DFT results

[r2SCAN ΔSCF on r2SCAN+rVV10 geometries] bare CoSi2(111), ending in a Si-Co-Si trilayer, O atom (in C4CoO4; bonded to C; O-C 1.18 Å) of reacted Co2(CO)8 (split into 2 × C4CoO4 (on Co and Si)), coverage 0.91 per nm² (remark: not checked against measurements; other products may be lower): O 1s binding energy plus the adsorbate-free surface's work function, minus the mean 1s binding energy of the inequivalent O atoms bonded to C in gaseous Co2(CO)8 = -3.49 eV, initial-state part of the O 1s shift (relative to O bonded to C in gaseous Co2(CO)8, the mean over its unlike such atoms, after adding the adsorbate-free surface's work function) = -0.93 eV, final-state (screening) part of the O 1s shift (relative to O bonded to C in gaseous Co2(CO)8, the mean over its unlike such atoms, after adding the adsorbate-free surface's work function) = -2.56 eV
[r2SCAN ΔSCF] a-InGaZnO4 cooled at a rate of 270 × 10¹² K/s, O atom (neighbours Zn at 1.93 Å (which has 4 O), Zn at 2.04 Å (4 O), Zn at 2.10 Å (3 O), In at 2.14 Å (5 O); 2.95 Å from the defect) at an O vacancy holding two H (charge 0; as two H on metals; the missing O was bonded to 3 Zn; nearest metals Zn at 1.6 Å, Zn at 2.1 Å, Zn at 2.3 Å, Zn at 3.1 Å and In at 3.7 Å) (remark: not checked against measurements; a learned potential made the glass): E_B(O 1s) − ⟨E_B(O 1s, defect-free film)⟩ = 0.56 eV
[PBEsol ΔSCF on r2SCAN+rVV10 geometries] TiN(111), with a full layer of NH in the places of the next N, Ti atom (in Cl3Ti; bonded to 3 Cl, and to 3 N of the surface) of the adsorbed product of the step N-H* + TiCl4 → N-TiCl3* + HCl, coverage 1.08 per nm² (remark: its lab check passed, but had no case like this; an idealized termination; its calibration, in a metal, may not carry over; the product may have lower forms; less sure for a transition metal in a compound): Ti 2p3/2 BE (vs. E_F, one-point calibration to experiment) = 455.69 eV
[scalar-relativistic CCSD(T)] neon–ruthenium neutral-atom pair in isolation, lowest potential curve found, separated-atom asymptote set to zero (remark: not checked against measurements): potential energy of interaction with the atoms 0.25 Å apart = 5125.6 eV, potential energy of interaction with the atoms 0.3 Å apart = 3335.0 eV, potential energy of interaction with the atoms 0.35 Å apart = 2281.9 eV, potential energy of interaction with the atoms 0.4 Å apart = 1629.7 eV, potential energy of interaction with the atoms 0.45 Å apart = 1195.2 eV, potential energy of interaction with the atoms 0.5 Å apart = 877.9 eV